Compound; Space group; System; Method; Remark; Result; measured
rhombohedral BiFeO3; R3c; at 10 GPa; DFT (PBE); -; "hole effective mass (harmonic mean over directions) 3.099 mₑ; maximum local spin moment 3.614 μ_B"; BiFeO3 (R3c) at ambient pressure: ordered moment = 3.75 μB (for Fe)
Sr₂ZrHfO₆; Amm2; at 6 GPa; AM05; doubtful; hole effective mass (harmonic mean over directions) 1.235 mₑ; -
Ag2ScAlO4; P-3m1; -; revPBE; -; "hole effective mass (harmonic mean over directions) 0.893 mₑ; Voigt–Reuss–Hill shear modulus 41.02 GPa; modulus of elasticity (Hill average) 110.9 GPa; elastic stiffness c11 205.8 GPa; elastic stiffness c12 69.14 GPa"; -
Li₂HfWO₆; R3; on the lattice of Li2TiWO6; vdW-DF-cx; -; hole effective mass (harmonic mean over directions) 2.215 mₑ; -
MoSSe; P6̄m2; +2.4% biaxial strain in the (0001) plane; GFN1-xTB (tight binding); doubtful: it relaxed to a cell whose proportions differ from the given one's by over 8%; "hole effective mass (harmonic mean over directions) 1.410 mₑ; strain energy 11.16 meV atom⁻¹; mean in-plane normal stress in the tension-positive convention 3.773 GPa"; -
α-SnCN₂H₅I₃; Amm2; +1.5% uniaxial strain along [010]; mBJ; -; hole effective mass (harmonic mean over directions) 0.132 mₑ; -
In₄GaP₄As; Cm; -1% biaxial strain in the (001) plane; DFT (PBE); -; hole effective mass (harmonic mean over directions) 0.113 mₑ; -
Ga₆P₅As; P4̄m2; +0.5% uniaxial strain along [100]; GLLB-SC; -; hole effective mass (harmonic mean over directions) 0.226 mₑ; -
GeSi₂O₆; C2; +2.4% uniaxial strain along [001], other dimensions held; DFT (PBEsol); doubtful; hole effective mass (harmonic mean over directions) 3.831 mₑ; -
BaAlSiH; P3m1; -; DFT-LDA; doubtful; hole effective mass (harmonic mean over directions) 0.551 mₑ; -
Sn₃S₅Se; P3m1; -2.25% biaxial strain in the (0001) plane, other dimensions held; r2SCAN+D3(BJ); -; hole effective mass (harmonic mean over directions) 0.518 mₑ; -
CrAlO₂Cl₂; Pmm2; -1.5% uniaxial strain along [010]; LDA+U; doubtful; hole effective mass (harmonic mean over directions) 1.032 mₑ; -
ordered MoS₁.₅Te₀.₅; -; 2D form, +3% biaxial strain in its plane; DFT (PBE); -; "hole effective mass (harmonic mean over directions) 2.233 mₑ; strain energy 23.05 meV atom⁻¹; mean in-plane stress (σxx + σyy)/2 (negative in compression) 3.856 N/m"; -
InGaAl2O6; R3; +1.6% biaxial strain in the (0001) plane, other dimensions held; DFT-LDA; -; hole effective mass (harmonic mean over directions) 2.961 mₑ; -
Al2B2N3As; Pmm2; -; PBE+D3(BJ); doubtful; hole effective mass (harmonic mean over directions) 0.401 mₑ; -
ordered CdS₀.₇₅Te₀.₂₅; Cm; at 4 GPa; DFT (PBEsol); doubtful: it relaxed to a cell whose proportions differ from the given one's by over 8%; hole effective mass (harmonic mean over directions) 0.303 mₑ; -
Mg2Pd3O8; P63mc; +1.12% shear strain between [1-100] and [0001]; DFT (PBEsol); doubtful: the k-points may have missed a band edge, or a crossing of bands; hole effective mass (harmonic mean over directions) 3.847 mₑ; -
Pb₂BiNbO₆; Pmm2; at 6 GPa; DFT (PBEsol); -; hole effective mass (harmonic mean over directions) 0.593 mₑ; -
Ga2NCl; -; sheet; PBEsol+D3(BJ); -; hole effective mass (harmonic mean over directions) 0.501 mₑ; -
ZrSn3S8; R-3m; +1.5% biaxial strain in the (0001) plane, other dimensions held; DFT (PBEsol); -; hole effective mass (harmonic mean over directions) 1.027 mₑ; -
wurtzite SiC; -; -1.5% uniaxial strain along [0001]; rSCAN; -; hole effective mass (harmonic mean over directions) 0.584 mₑ; unstrained SiC (α, P63mc): hole mass = 1 m_e (weighted average)
LiAgTa₂O₆; R32; +3% biaxial strain in the (0001) plane; DFT (PBEsol); doubtful; hole effective mass (harmonic mean over directions) 2.220 mₑ; -
Lu₂GaScO₆; P6̄m2; +4.5% uniaxial strain along [1-100]; DFT-LDA; -; "hole effective mass (harmonic mean over directions) 1.309 mₑ; strain energy 13.47 meV atom⁻¹; axial stress under uniaxial loading (tensile positive) 8.090 GPa"; -
Li₂Cu₂NCl; Immm; -; DFT (PBEsol); doubtful; hole effective mass (harmonic mean over directions) 1.550 mₑ; -
BaAl₂HfO₆; R32; -; RPBE; -; hole effective mass (harmonic mean over directions) 1.103 mₑ; -
In₂GaAlP₄; P4̄m2; on the lattice of In2GaAlAs4; DFT (PBE); -; "hole effective mass (harmonic mean over directions) 0.101 mₑ; Voigt–Reuss–Hill shear modulus 34.43 GPa; modulus of elasticity (Hill average) 79.20 GPa; elastic stiffness c11 88.05 GPa; elastic stiffness c12 4.73 GPa"; -
Na₃V₆N₁₁; P4bm; +3.6% biaxial strain in the (100) plane; r2SCAN meta-GGA; -; "hole effective mass (harmonic mean over directions) 1.816 mₑ; strain energy 11.55 meV atom⁻¹; mean in-plane normal stress in the tension-positive convention 3.773 GPa"; -
AuAlCl₄; C2/m; at 2 GPa; PBE+D3(BJ); doubtful; hole effective mass (harmonic mean over directions) 2.536 mₑ; -
LuGaO₃; I4/mcm; -; DFT (PBE); doubtful; hole effective mass (harmonic mean over directions) 2.005 mₑ; -
Sc₂InGaAl₂N₆; P1; -; DFT (PBEsol); -; "hole effective mass (harmonic mean over directions) 0.626 mₑ; energy relative to the C2 ordering with 71% unlike pairs -4.770 meV atom⁻¹"; -
Mg₂CdZnSe₄; Cm; -; r2SCAN+D4; -; hole effective mass (harmonic mean over directions) 0.453 mₑ; -
Ge₅HfN₈; I4̄; -; DFT (PBEsol); doubtful; hole effective mass (harmonic mean over directions) 1.005 mₑ; -